First-principles data

formula & symmetry & theory & remark & volume [Å³ per atom] \\
\hline
orthorhombic Ge4Pb & Imm2 & DFT-r2SCAN & - & 26.1 \\
tetragonal Fe4Zn3 & I4/mmm & DFT-PBEsol & - & 11.9 \\
monoclinic As2MgPd7Sb2 & C2/m & PET-MAD-S 1.6 (machine-learned potential) & - & 19.1 \\
CoNi4Si10 & I4/m & DFT-r2SCAN & - & 12.8 \\
monoclinic Cr5Sc & C2/m & PET-OMat-S (machine-learned potential) & - & 12.9 \\
hexagonal Cu2Ta & P6/mmm & r²SCAN+SOC & - & 13.5 \\
orthorhombic Ag3Al10Cu2Pt & Amm2 & DFT-PBEsol & - & 15.2 \\
hexagonal Cu3Ga3Rh & P6_3/m & DFT-r2SCAN & - & 13.1 \\
monoclinic Al2Co3GaIn & C2/m & DFT-PBEsol & - & 13.7 \\
monoclinic Br4I2PbTh & Cc & MACE-MPA-0 (machine-learned potential) & - & 42.8 \\
Ag6ZnGa5 & C2/m & DFT-PBEsol & - & 16.4 \\
tetragonal Nb6Ta & I4/mmm & SevenNet-0 (machine-learned potential) & - & 18.3 \\
trigonal Cd2MgO6Zn3 & P31m & SevenNet-0 (machine-learned potential) & - & 13.8 \\
CaAg2Sn & Pmmn & DFT-r2SCAN & doubtful: it relaxed to a cell whose proportions differ from the given one's by over 8% & 22.8 \\
HfZrCl8 & P2 & r²SCAN+D3(BJ) & - & 27.1 \\
orthorhombic MoRu2Si3Zr3 & Amm2 & DFT-PBEsol & - & 15.8 \\
orthorhombic OZnZr3 & Cmcm & DFT-r2SCAN & - & 16.9 \\
tetragonal NbO4Ru & P-42_1m & DFT-HSE06 & - & 10.9 \\
trigonal Rh3SbZn2 & P-3m1 & DFT-r2SCAN & - & 14.5 \\
Li2Cu2TiS4 & I-42m & DFT-HSE06 & - & 19.2 \\
tetragonal AsSr2 & I4/mmm & PET-OMat-S (machine-learned potential) & - & 33.6 \\
orthorhombic Fe4Ni5Pd & Pmmm & DFT-HSE06 & doubtful: it relaxed to a cell whose proportions differ from the given one's by over 8% & 12.1 \\
monoclinic NiPtZn3 & C2/c & DFT-PBEsol & - & 13.0 \\
orthorhombic CoIr6Ru5 & Immm & PET-OMat-S (machine-learned potential) & - & 13.9 \\